In<sub>7</sub>Cl<sub>9</sub> [Pa-3, cubic]
functional: hybrid DFT (HSE06)
calculated band gap: 2.7 eV